Pca2₁ Hf₀.₅Zr₀.₅O₂, (101) epitaxial film, biaxial strain of -2%, alloy modelled by one Hf₁₆Zr₁₆O₆₄ SQS, spatially uniform switching by oxygen transit through the metal planes, via Pbcm / HSE06 on r²SCAN+rVV10 geometries (remark: not checked against measurements) / switching barrier E_b 157.1 meV per formula unit
B4 ZnO, N substitutional on O complexed with a Li substitutional on Zn, charge -1, spin 1/2, about C3v symmetry, nucleus: N with 3 Zn at 1.92 to 1.93 Å and 1 Li at 2.32 Å, part of the defect and with the most spin / HSE06 / net p-electron spin within the atom's projector augmented-wave sphere 0.543 electrons
pristine MgO (100) facet, Cl atom (in Cl3Si; bonded to Si, and to Mg of the surface; Cl-Si 2.19 Å, Cl-surface Mg 2.67 Å; one of 2 alike) of the adsorbed product of the step Si2Cl6 → SiCl3* + SiCl3* (SiCl3 = trichlorosilyl), surface concentration Γ = 0.71 nm⁻² / r²SCAN ΔSCF on r²SCAN+rVV10 geometries (remark: its lab check passed, but had no case like this; the product may have lower forms) / Cl 2p3/2 binding energy (referenced to the vacuum level of the adsorbate-free surface, calibrated to one measured line) 203.26 eV
H loss from adsorbed CoH(PF₃)₄ to give Co(PF₃)₄* and H* on the Co/Si termination of CoSi(100) after preadsorption of 5.1 P atoms nm⁻², supercell area of 1.56 nm² / RPBE//rev-vdW-DF2 (remark: the surface itself rearranges) / transition-state energy relative to the separately adsorbed products 0.67 eV
monoclinic Ga₂O₃, Li substitutional on Ga complexed with a Hf substitutional on Ga, charge +1, spin 1, on the Ga site with 4 O at a mean 1.84 Å and the Ga site with 6 O at a mean 2.00 Å, about C1 symmetry, nucleus: O with 1 Li at 1.94 Å and 2 Ga at 2.01 to 2.02 Å, with the most spin / DD-PBE0 on HSE06 geometries / ¹⁷O A_iso -24.9 MHz / anisotropic part b of the ¹⁷O hyperfine interaction (A∥ = a_iso + 2b) -67.5 MHz / quadrupolar coupling constant χ of oxygen-17 -14.9 MHz / atomic spin population (Voronoi partitioning) 0.929 electrons
a free-standing (001) film of 6 cation layers cut from antipolar orthorhombic (Pbca) ZrO2, indexed on a 10.1 × 5.3 × 5.1 Å cell, bare, doped with 1 Ge for Zr per 53 Å² cell, dopants in the outermost cation layer / LDA on r²SCAN+rVV10 geometries (remark: the same calculation in r2SCAN+rVV10 missed its lab check) / segregation energy of germanium relative to the middle of the film, negative if favourable -1.062 eV per Ge
diffusion of Hf along the coincidence interface between Rh(111) and Ti-terminated TiN(111), commensurate 16:13 interface supercell, rotated 13.9°, TiN strained -0.4%/-0.4% / r2SCAN (remark: this method missed its lab check; an idealized interface; metastable, as the host can rebuild around the defect) / activation energy for diffusion along [-101] (including any defect formation energy) 3.17 eV / activation energy for diffusion along [1-21] (including any defect formation energy) 3.17 eV / minimum activation energy over directions, referenced to bulk diffusion -0.37 eV / Q_gb,min − Q_bulk + E_seg -0.29 eV
GaF₃(01-12) surface with one added formula unit of GaF₃, reaction Ga* + F* + HNMe2(g) → Ga(NMe2)* + HF(g) at the added Ga atom (originally bonded to 6 F), 2.01 nm² supercell / RPBE//r²SCAN+rVV10 (remark: not checked against measurements; a state may be metastable) / reaction energy for uptake of the ligand 0.24 eV
A-type La₂O₃, Hf substitutional on La complexed with a Hf substitutional on La, lowest-energy configuration for each charge state / r2SCAN (remark: not checked against measurements) / lowest principal elastic dipole moment at charge 0 (positive sign: defect expands the lattice) -16.2 eV / intermediate principal elastic dipole component, charge 0 (sign convention: positive = expansive) -5.6 eV / highest principal component of the elastic dipole tensor, P_max (charge state 0, positive for expansion of the host) -0.5 eV
interstitial Zr in amorphous Ta₅₀Si₂₀N₃₀, relaxed from the largest voids, site-averaged / PBEsol on r²SCAN geometries (remark: not checked against measurements; a learned potential made the glass) / heat of solution relative to bulk Zr -0.78 eV
Mo₂C (No. 60), Sc diffusion by exchange with a vacancy, Mo-site substitution plus Mo vacancy, a < c < b cell convention / PBEsol on r²SCAN geometries (remark: not checked against measurements; activation energies built on it missed their lab check) / migration barrier E_m (∥ [100]) 2.88 eV / upper bound on the migration barrier within the (010) plane 2.93 eV / upper-bound activation energy for migration in three dimensions 2.93 eV / highest saddle-point energy for solute jumps, relative to the most stable solute–vacancy pair 2.49 eV
HfAl₂O₅ in the amorphous state, reaction Al-O + H2 → Al-H + H-O of one molecule with one Al-O bond, for one 1.66 Å Al–O bond chosen for its low-energy transition state, attacked Al coordinated by 4 O, leaving O by 2 Al, Al–O–Al angle 139° / rev-vdW-DF2 on r²SCAN+rVV10 geometries (remark: not checked against measurements; a learned potential made the glass; other bonds change too; the search is unsure in glasses with a metal) / energy of the pre-reaction complex relative to the gas-phase molecule and the bare glass 0.59 eV
rhombohedral LaAlO3 (R-3c), F on O's site next to Sr on La's site, in its lowest form at each charge / DD-r²SCAN (remark: not checked against measurements) / (0/+1) thermodynamic transition level above the valence band edge 0.50 eV
MoBr₄ + (CH₃)₂NNH₂ → Mo(CH₃N(CH₃)NH)Br₃ + HBr (protonolysis, gas phase) / ωB97X-D3(BJ) / S(products) − S(reactants) at 298 K and 1 bar -16.8 J/(mol K) / zero-point energy difference (products minus reactants) -12.3 kJ/mol
Ta-O bond breaking by HF(aq) in Ta₂O₅ modeled as a TaO(OH)₂-OTaO(OH)₂ cluster, with 4 extra explicit water molecules and 1 M etchant, route where the new group first attaches to the metal / ωB97M-V/SMD//B3LYP-D4 (remark: this method missed its lab check; includes the metal's uptake of water; the metal may hold too few waters; forms with a further bridge, which can be much lower, were left out) / reactant-complex free energy at 25 °C, referenced to the free reactants -95.6 kJ/mol / G(TS1) − G(separated reactants) for Ta–F bond formation with H transfer at 25 °C -69.9 kJ/mol / relative free energy ΔG of IM1 at 25 °C (bond still intact, new ligand other than water at the metal centre, separated reactants taken as zero) -137.8 kJ/mol / free energy at 25 °C of the second activated complex (2 hydrogen transfers) relative to the sum of the individual reactant free energies -72.9 kJ/mol / ΔG(separated reactants → Int2) at 25 °C, with the bond still intact and a new ligand other than water on the metal -114.8 kJ/mol / free energy of the product complex with respect to the isolated reactants at 25 °C -104.0 kJ/mol
Y-substituted m-phase HfO₂ (P21/c) with an Y cation fraction of 6.25% and a compensating O-vacancy fraction of 1.56%, epitaxial constraint: polar phase (001), biaxial strain +1%, orientation of lowest energy for this phase, 1 SQS, Hf₃₀Y₂O₆₃ / LDA (remark: not checked against measurements) / energy referenced to the polar Pca21 film -38.5 meV per formula unit
reactant complex of the gas-phase ligand exchange Ti(N(CH3)2)2Cl2 + Al(CH3)3 → Ti(N(CH3)2)(CH3)Cl2 + Al(N(CH3)2)(CH3)2, singlet state / ωB97M-V//ωB97X-D3(BJ) (remark: not checked against measurements) / enthalpy change from the free reactants at 298 K -71.3 kJ/mol
Y atom inserted into amorphous SiOCN containing 11% H, charge state +3, E_F at midgap, averaged over the lowest-energy site of each cell / DD-PBE0 on r²SCAN geometries (remark: not checked against measurements; the glass is a bond-switching model; the glass settled further in some cells) / insertion energy relative to an isolated Y atom -3.40 eV
gaseous Si(iBu)Cl3, name: trichloro(isobutyl)silane / binary-encounter-Bethe (BEB) theory on Hartree-Fock orbitals with an ωB97M-V threshold (remark: this method missed its lab check) / peak total electron-impact ionisation cross-section 21.6 Å²
aqueous-phase rupture of the Hf–N linkage in HfF₃-NH₂, a molecular model of surface-oxidised hafnium nitride, by water alone, hydrolysis in pure water, 3 additional explicit water molecules / LC-ωPBE-D3(BJ)/SMD//B3LYP-D4 (remark: this method missed its lab check; includes the metal's uptake of water; the metal may hold too few waters) / reactant-complex free energy at 25 °C, referenced to the free reactants -157.4 kJ/mol / relative Gibbs free energy of the Hf–N cleavage TS at 25 °C (separated reactants = 0) -107.9 kJ/mol / free energy of the product complex with respect to the isolated reactants at 25 °C -160.5 kJ/mol
monoclinic ZrO₂, Ti substitutional on Zr, total magnetic moment 0 μB for q = 0 and 1 μB for q = -1 / HSE06 / (−1/0) thermodynamic transition level above the valence band edge 3.73 eV / (−1/0) thermodynamic transition level below the conduction band edge 1.56 eV
HfZrO4 (Pc), Ga on Hf's site next to Y on Hf's site, polar orthorhombic phase, Hf and Zr in alternate (001) planes, charge -1, spin 1/2, about C1 symmetry, nucleus: O with 1 Zr at 2.06 Å, 1 Hf at 2.10 Å and 1 Y at 2.15 Å, 2.92 Å from the atom with the most spin / HSE06 (remark: a lower, rearranged state exists) / smallest-magnitude principal value of the ¹⁷O hyperfine tensor -0.21 MHz / intermediate-magnitude principal value of the ¹⁷O hyperfine tensor -0.32 MHz / ¹⁷O A-tensor eigenvalue of largest magnitude -11.4 MHz / A_iso^core(¹⁷O) 2.95 MHz
rock-salt ZrN, diffusion of Zr-site Pt via Zr vacancies, path: the lowest for long-range travel / PBEsol (remark: a rival form or path lies close; not checked against measurements) / diffusion barrier at -1.5% volume change under isotropic (hydrostatic) strain 3.326 eV / diffusion barrier at +1.5% volume change under isotropic (hydrostatic) strain 3.147 eV / diffusion barrier with -2% equibiaxial strain applied in the (001) plane (most favourable orientation) 3.313 eV / diffusion barrier with +2% equibiaxial strain applied in the (001) plane (most favourable orientation) 2.893 eV / lowest migration barrier over all orientations with uniaxial stress along [100] giving -1% strain 3.235 eV / lowest migration barrier over all orientations with uniaxial stress along [100] giving +1% strain 3.165 eV
Ni (No. 225), shear plane (111), shear direction [-1-12], remaining stresses zero / RPBE (remark: not checked against measurements; in PBEsol an instability sets in before the peak) / engineering shear strain γ_m corresponding to the stress maximum 26.2 %